originally bare monoclinic HfO2(-111) to which HF has been added at 0.8 per nm², recoil ejection of F from the surface, F knocked outward at 0° to the surface normal, starting 0.81 Å below the highest atom, 2 F-Hf bonds to the substrate, 1.31 nm² supercell at 0 K by HSE06 on r2SCAN geometries (remark: not checked against measurements) → single-point removal energy of neutral F with no geometry optimization 7.27 eV
Si(100)-(2×1):OH,H (one OH and one H per dimer, same-side OH ordering along the row), recoil ejection of H from the surface, H atom 0.64 Å below the topmost atom, with 1 H-Si bond to the surface, recoil along the outward surface normal, 1.18 nm² cell, 0 K by PBEsol on r2SCAN geometries (remark: the same calculation in r2SCAN missed its lab check on differences between elements' cohesive energies) → single-point removal energy of neutral H with no geometry optimization 3.49 eV